DFT results

β-Si3N4(0001) with 6.0 OH and 6.0 NH per nm², carrying the product of O-H* + Ru(cymene)(chd) → O-Ru(cymene)(chd·H)*, reaction Ru(cymene)(chd·H)* + H2 → RuH(cymene)(chd·H)* + H* (with that H on an atom that held the fragment), 1.50 nm² cell; optB88-vdW//r2SCAN+rVV10 (remark: not checked against measurements; a product has no bond to the surface, and might desorb; other bonds change too; the slab has a lower form); reaction energy to the adsorbed products relative to the separated reactants (annealed surface): -0.32 eV
bare TiN(100) surface, reaction 2 C8H17S* → C16H34S* + S* at a full inhibitor layer of 1-octanethiol (bound by OctSH → C8H17S* + ½ H2; 5.6 per nm²), 1.78 nm² cell; RPBE//r2SCAN+rVV10 (remark: r2SCAN+rVV10 missed its lab check on layers' densities and losses; other bonds change too; the products may lie far above their lowest places); reaction energy to the adsorbed products: 0.35 eV